Simulation summary

Calculations on tetrakis(dimethylamido)zirconium adsorbed on a-SiO2 with a surface OH coverage of 4.1 per nm² (1.45 nm² cell, gas at 10 Pa) with transition-state theory on optB88-vdW//r2SCAN+rVV10 (remark: not checked against measurements; one patch of a glass that a learned potential made; the slab has a lower form) yield a log10 of the equilibrium fractional coverage by the intact molecule, ignoring reactions (250 °C) of -2.8.